Computed values

single indium adatom at the B-type step edge, with its triangular microfacet, on copper (111) by transition-state theory on r2SCAN+rVV10 (remark: this method missed its lab check on barriers; the prefactor is assumed, and may be tenfold off) -> single-path rate of adatom descent at the step via atomic exchange at 25 °C 2.4e+08 s⁻¹, single-path rate of adatom descent at the step via atomic exchange at 100 °C 1.3e+09 s⁻¹, single-path rate of adatom descent at the step via atomic exchange at 250 °C 8.3e+09 s⁻¹, single-path rate of adatom descent at the step via atomic exchange at 400 °C 2.4e+10 s⁻¹